Formula & System & Method & Remark & ⁶⁹Ga nuclear quadrupole coupling eQV_zz/h [MHz] & net unpaired spin inside the atomic Voronoi polyhedron [electrons] \\
\hline
GaN & defect pair of H at an interstitial site and a Ga monovacancy (H$_\text{i}$–V$_\text{Ga}$), charge +1, spin 3/2, about Cs symmetry, nucleus: Ga with 4 N at 1.93 to 1.95 Å, 1.94 Å from the atom with the most spin & DD-PBE0 on HSE06 geometries & a state with opposed spins is lower; the ground state is unsure & 12.8 & -0.004 \\